DFT results

[r2SCAN meta-GGA] Sr(AsF₆)₂ [Pm3̄m]: n-type DOS effective mass = 0.81 m₀, conduction-band effective DOS at room temperature = 1.8e+19 cm^-3, splitting between the lowest and second-lowest conduction bands = 0.84 eV, effective mass of holes = 6.5 m₀, m*_DOS,h = 4.3 m₀, NV (300 K) = 2.2e+20 cm^-3
[r2SCAN meta-GGA] silver chromium titanium sulfide Ag₃Cr₃TiS₈ [Cm]: n-type DOS effective mass = 4.0 m₀, conduction-band effective DOS at room temperature = 2e+20 cm^-3, energy separation to the next conduction band of the same spin = 0.03 eV, effective mass of holes = 0.68 m₀, m*_DOS,h = 0.78 m₀, NV (300 K) = 1.7e+19 cm^-3